MACE-MPA-0 (machine-learned potential) run on cubic La₃YN₄ [Pm3̄m, No. 221] (remark: doubtful: the cell and its end members may not have kept one structure) finished: mixing enthalpy with respect to Fm3̄m LaN and Fm3̄m YN = 55.69 meV per atom
MACE-MPA-0 (machine-learned potential) run on LaYN2 [P4/mmm] finished: mixing enthalpy with respect to Fm3̄m LaN and Fm3̄m YN = 84.90 meV per atom